First-principles data

Formula & Symmetry & System & Theory & Result \\
\hline
HfNbSe$_4$ & P2/m & - & rVV10 & density of states within about 0.2 eV of the Fermi level 0.474 states/eV per atom; shear modulus (Hill average) 25.90 GPa; Young's modulus (Hill average) 63.78 GPa; Poisson's ratio (Hill average) 0.231 \\
ZrV2C2 & R-3m & - & HSEsol & density of states within about 0.2 eV of the Fermi level 0.240 states/eV per atom \\
RuCuGa$_2$ & P4/mmm & lattice fixed to that of RuIrGa$_2$ & r²SCAN & density of states within about 0.2 eV of the Fermi level 0.431 states/eV per atom; mean Fermi velocity 6.066 10⁵ m/s; Drude plasma energy (mean over directions) 6.102 eV; Drude plasma energy (in the basal plane) 6.463 eV; Drude plasma energy (along c) 5.307 eV; resistivity times mean free path, ρλ (mean over directions) 9.624 10⁻¹⁶ Ω m² \\
rock-salt scandium monoselenide & - & -2% equibiaxial strain in (001) & GW (G0W0 from PBEsol) & density of states within about 0.2 eV of the Fermi level 0.533 states/eV per atom; mean Fermi velocity 7.448 10⁵ m/s \\
ruthenium dioxide & P4$_2$/mnm & - & HSE & density of states within about 0.2 eV of the Fermi level 0.193 states/eV per atom \\
NbCoNiAl & F$\bar{4}$3m & P = 3 GPa & GGA-PBEsol & density of states within about 0.2 eV of the Fermi level 1.003 states/eV per atom; mean Fermi velocity 2.113 10⁵ m/s; spin polarisation near the Fermi level -20.61 %; largest spin moment on one atom 0.468 μB \\
SnCd$_3$STe$_3$ & Pm & - & GGA-PBEsol & density of states within about 0.2 eV of the Fermi level 0.206 states/eV per atom \\
LaSi$_2$Al$_2$ & I4/mmm & lattice fixed to that of LaGa$_2$Al$_2$ & LDA & density of states within about 0.2 eV of the Fermi level 0.546 states/eV per atom \\